## Au3 Ga1 Sn1 (space group P21/m, No. 11), (100) slab, slab thickness = 10.9 Å
GAM results
electronic density of states near the Fermi level (within about 0.2 eV): 0.324 states/eV per atom

## Sc6 Te2 Zn1 (space group P-62m, No. 189), (10-10) slab, slab thickness = 20.0 Å
r2SCAN results
electronic density of states near the Fermi level (within about 0.2 eV): 1.075 states/eV per atom

## Ag2 Hf1 Zr1, film, in (110) orientation,, ~7 Å thick
r2SCAN results
electronic density of states near the Fermi level (within about 0.2 eV): 0.811 states/eV per atom

## Ru3 Sc4 Si1 (space group P4/mmm, No. 123), (110) slab, slab thickness = 6.9 Å
PBEsol results
electronic density of states near the Fermi level (within about 0.2 eV): 0.840 states/eV per atom

## Co2 Ge1 Ni2 Si3 (space group Fmm2, No. 42), (110) slab, slab thickness = 11.0 Å
HISS results
electronic density of states near the Fermi level (within about 0.2 eV): 0.124 states/eV per atom
largest on-site spin moment: 1.658 Bohr magnetons

## Mg3 Pd1 Zn1 (space group C2/m, No. 12), (110) slab, slab thickness = 8.7 Å
HSE06 results
remark: doubtful
electronic density of states near the Fermi level (within about 0.2 eV): 0.301 states/eV per atom

## Co2Ge, (100) film, about 7 Å thick, with Ir for the outermost Co
PBEsol results
electronic density of states near the Fermi level (within about 0.2 eV): 1.263 states/eV per atom
degree of spin polarisation around EF: -53.42 %
largest on-site spin moment: 1.420 Bohr magnetons

## Al3 Nb1 Ti2 (space group P-3m1, No. 164), (11-20) slab, slab thickness = 9.0 Å
BEEF-vdW results
electronic density of states near the Fermi level (within about 0.2 eV): 0.890 states/eV per atom